| crystal | space group | case | theory | computed energy gap [eV] |
|---|---|---|---|---|
| Ti2WAl2 | C2/m, No. 12 | under biaxial strain of +2.4% in the (001) plane | hybrid DFT (HSE06) | 0.00 |
| V4O9 | Pnma, No. 62 | +1.5% strain applied along the [010] axis | DFT (PBEsol) | 0.00 |